Calculated properties

Calculations on a (11-20)-oriented surface of Au2Zn3 (P-3m1) (d_slab = 8.6 Å) with PET-MAD-S 1.6 (machine-learned potential) yield a surface energy of 0.89 J/m².

With PBEsol, we obtain for a (010)-oriented surface of Rb2ZrCl4Br2 (C2/m) (d_slab = 14.5 Å) a surface energy of 0.07 J/m².